We ran r²SCAN+rVV10 on Ba5BiAt5 in C2/m and found that its V/N is 48.3 Å³ per atom.
When Ag₂Zn(SCN)₄ in No. 15 is calculated with r2SCAN, the elastic stiffness C46 is 0.0 GPa.
We ran r2SCAN on MnGe₂ in No. 12 and found that its Mn–Ge nearest-neighbor distance is 2.51 Å.
We ran r2SCAN on Ta₁₄NbW in No. 65 and found that its ħω_p is 6.76 eV, its square root of the mean-square Fermi velocity is 5.31 ×10⁵ m/s, its λ × ρ0 is 6.06 ×10⁻¹⁶ Ω m², its minimum plasma energy ħω_p is 5.73 eV, its ħω_p (max) is 8.02 eV and its figure of merit ρλ along the optimal transport axis is 4.33 ×10⁻¹⁶ Ω m².
When La₃Mg₃IrAu₂ in No. 189 is calculated with r2SCAN, the avg. Bader vol. (La) is 24.3 Å3, the avg. Bader vol. (Mg) is 8.6 Å3, the avg. Bader vol. (Ir) is 45.8 Å3 and the avg. Bader vol. (Au) is 38.3 Å3.
We ran r²SCAN+rVV10 shifted to the HSE06 gap on LuCmSe₃ in No. 63 and found that its long-wavelength refractive index is 2.82, its optical dielectric constant is 7.94, its refractive index n (λ = 589 nm) is 3.28, its optical birefringence (λ → ∞) is 0.104, its Δn at 589 nm is 0.421 and its E_onset (direct absorption, α = 1/μm) is 2.10 eV.
We ran r2SCAN on Fe₅NiRh₂ in No. 139 and found that its principal component of the electric field gradient at the nickel site is 7.87 ×10²¹ V/m², its EFG asymmetry parameter η at the Ni site is 0.00, its magnitude of e²qQ/h at the Ni site is 30.8 MHz, its position of the highest-frequency peak in the nickel NQR spectrum is 15.4 MHz, its principal component of the electric field gradient at the rhodium site is 1.28 ×10²¹ V/m² and its EFG asymmetry parameter η at the Rh site is 0.00.
When NaNi(SO4)F·2H2O in P21/m is calculated with r²SCAN+U, the principal component of the electric field gradient at the fluorine site is 7.93 ×10²¹ V/m² and the EFG asymmetry parameter η at the F site is 0.51.
We ran r2SCAN on Ti2Ni-type Hf₂Co and found that its V/N is 17.8 Å³ per atom.
We ran r²SCAN+rVV10 on Sc₂OCl₂ in No. 12 and found that its net spin moment is 0.00 μ_B/atom.
We ran r²SCAN+rVV10 on Au2CdAt4 in I-42m and found that its Au–At nearest-neighbor distance is 2.86 Å and its Cd–At nearest-neighbor distance is 2.91 Å.
When Ag₃Ni(PO₄)₂ in No. 12 is calculated with r²SCAN+U, the Fermi-level DOS projected onto Ag 4d orbitals (per eV per Ag atom) is 0.63, the Fermi-level DOS projected onto Ni 3d orbitals (per eV per Ni atom) is 0.035, the Fermi-level DOS projected onto P 3p orbitals (per eV per P atom) is 0.012 and the Fermi-level DOS projected onto O 2p orbitals (per eV per O atom) is 0.20.
We ran r²SCAN+rVV10 on ordered SrTe₀.₂₅S₀.₇₅ in No. 166 and found that its formation enthalpy is -2.35 eV per atom.
When ScTiCu4ZnAl in P4/mmm is calculated with r2SCAN, the density of states at the Fermi level is 0.42 per eV per atom.
When PaI₅Br in No. 44 is calculated with r²SCAN+rVV10, the formation enthalpy is -0.87 eV per atom.
We ran r²SCAN+U on SrMn₄O₈ in No. 12 and found that its K/G is 1.81, its speed of sound (longitudinal) is 6.01 km s⁻¹, its vt is 3.39 km s⁻¹, its average acoustic velocity is 3.77 km s⁻¹, its θ_Debye is 467 K and its κ_min is 1.2 W/mK.
When PdCu₈ in No. 139 is calculated with r2SCAN, the rigidity modulus is 58.6 GPa, the elastic modulus is 157 GPa, the Poisson's ratio ν is 0.34, the ρ_calc is 9.57 g cm⁻³, the B is 167 GPa and the universal elastic anisotropy (AU) is 1.6.
When La₂GeTaN₅ in No. 36 is calculated with r2SCAN, the formation enthalpy is -1.19 eV per atom.
We ran r²SCAN+rVV10 on C26H32Cd2N6O12 in P-1 and found that its rigidity modulus is 8.4 GPa, its elastic modulus is 21.7 GPa, its Poisson's ratio ν is 0.30, its ρ_calc is 1.97 g cm⁻³, its B is 15.7 GPa and its universal elastic anisotropy (AU) is 4.2.
We ran r²SCAN shifted to the HSE06 gap on Li₈N₂Po in No. 109 and found that its n⊥c (λ = 589 nm) is 2.62 and its nc(589 nm) is 2.60.
When BaRhGa₄ in No. 51 is calculated with r2SCAN, the formation enthalpy is -0.55 eV per atom.
When LaNi4Al8 in I4/mmm is calculated with r2SCAN, the wavelength at the reflectance minimum is 580 nm and the R_min at the reflectivity dip is 49 %.
We ran r2SCAN on CoIrSn₄ in No. 123 and found that its real part ε1 of the complex permittivity for 633 nm light is 3.2 and its ε2 at 633 nm is 18.
When Ru2I5Cl in Amm2 is calculated with r²SCAN+rVV10, the formation enthalpy is -0.25 eV per atom.
We ran r2SCAN on TiRhPd₂ in No. 123 and found that its compression modulus is 215 GPa.
We ran r2SCAN on SmCrS₃ in No. 62 (remark: 4f levels left out) and found that its calculated band gap is 0.65 eV.
We ran r2SCAN on Sc4NiC2 in Cmcm and found that its principal component of the electric field gradient at the nickel site is -3.94 ×10²¹ V/m², its EFG asymmetry parameter η at the Ni site is 0.90, its magnitude of e²qQ/h at the Ni site is 15.4 MHz, its position of the highest-frequency peak in the nickel NQR spectrum is 8.69 MHz, its principal component of the electric field gradient at the carbon site is 0.72 ×10²¹ V/m² and its EFG asymmetry parameter η at the C site is 0.57.
We ran r²SCAN shifted to the HSE06 gap on CaPt(PO₄)₂ in No. 147 and found that its E_onset (direct absorption, α = 1/μm) is 4.45 eV, its calculated offset of the absorption onset above the band gap is 0.15 eV, its E_onset (direct absorption, α = 10/μm) is 4.48 eV, its absorption coefficient at 589 nm from direct transitions is 0.00 per μm and its ideal solar cell efficiency for a 0.5 μm thick absorber with direct absorption only is 0.0 %.
When Bi₂₅O₃₈ in No. 1 is calculated with HSE06, the calculated band gap is 1.59 eV.
When Ga(NH₃)₃F₃ in No. 14 is calculated with r²SCAN+rVV10, the calculated Eg (direct) is 5.80 eV.
When LaSc₂Zn₃ in No. 123 is calculated with r2SCAN, the density of states at the Fermi level is 0.83 per eV per atom.
When Sr₄Fe₄O₁₁ in No. 65 is calculated with r²SCAN+U, the electron density-of-states effective mass is 2.1 m0, the effective density of states for electrons at T = 300 K is 7.9e+19 cm^-3, the E(next same-spin CB) − E(lowest CB) is 0.00 eV, the valence-band hole effective mass is 0.87 m0, the hole DOS effective mass is 1.3 m0 and the NV (300 K) is 3.6e+19 cm^-3.